First-principles data

When a surface Si atom (bonded to Cl and 2 Si, and to C of the adsorbate; 1.9 Å below the adsorbate-free surface's top heavy atom; one of 2 alike) beside reacted CH2 (inserted into a surface Si-Si bond) on Cl/Si(100)-(2×1) (1 ML, one Cl per dimer atom) (adsorbed at a surface density of 0.85 × 10¹⁴ per cm²) is calculated with r²SCAN ΔSCF on r²SCAN+rVV10 geometries (remark: other products may be lower), the Si 2p3/2 BE (vs. E_vac of the adsorbate-free surface, one-point calibration to experiment) is 105.91 eV, the Si 2p3/2 core-level shift with respect to the substrate line is 0.98 eV, the initial-state part of BE(Si 2p3/2) − BE(substrate Si 2p3/2) is 0.51 eV and the screening component of the substrate-referenced silicon 2p3/2 binding-energy shift is 0.47 eV.
When a surface Si atom (bonded to 3 Ge, and to Ti of the adsorbate; level with the adsorbate-free surface's top heavy atom) beside the adsorbed product of the step Si-H* + TiCl4 → Si-TiCl3* + HCl on hydrogen-passivated Si0.5Ge0.5(100)-2×1 surface (one H on each dimer atom) (adsorbed at a surface density of 0.82 × 10¹⁴ per cm²) is calculated with HSE06 ΔSCF on r²SCAN+rVV10 geometries (remark: its lab check passed, but had no case like this; one random arrangement of the alloy; the product may have lower forms), the Si 2p3/2 BE (vs. E_vac of the adsorbate-free surface, one-point calibration to experiment) is 103.87 eV and the Si 2p3/2 core-level shift with respect to the substrate line is -0.13 eV.
We ran PBEsol ΔSCF on r²SCAN+rVV10 geometries on a surface Si atom (bonded to 3 N, and to O of the adsorbate; 1.8 Å below the adsorbate-free surface's top heavy atom) beside reacted O3 (split into H2NO (with NH2 from the slab, with no bond to the surface) and O2 (on Si)) on β-Si3N4 (10-10) facet functionalized with NH2 at 4.5/nm² and NH at 4.5/nm² (adsorbed at a surface density of 0.76 × 10¹⁴ per cm²) (remark: its lab check passed, but had no case like this; other products may be lower) and found that its Si 2p3/2 BE (vs. E_vac of the adsorbate-free surface, one-point calibration to experiment) is 105.71 eV and its Si 2p3/2 core-level shift with respect to the substrate line is 0.26 eV.
When a Si atom (in C5H14OSbSiTe; bonded to 3 C and Te) of the adsorbed product of the step O-Sb(OEt)2* + Te(SiMe3)2 → O-Sb(OEt)(Te(SiMe3))* + SiMe3(OEt) (earlier: Sb(OEt)3 binds at O-H and loses OEt as EtOH) on (101) face of alpha-cristobalite SiO2 carrying 4.9 hydroxyls per square nanometre as single silanols (adsorbed at a surface density of 0.61 × 10¹⁴ per cm²) is calculated with r²SCAN ΔSCF on r²SCAN+rVV10 geometries (remark: its lab check passed, but had no case like this; the product may have lower forms; less sure, as electrons probably drifted into a level that the hole pulls down), the Si 2p3/2 BE (vs. E_vac of the adsorbate-free surface, one-point calibration to experiment) is 105.98 eV, the Si 2p3/2 core-level shift with respect to the substrate line is -2.67 eV and the screening component of the substrate-referenced silicon 2p3/2 binding-energy shift is -0.93 eV.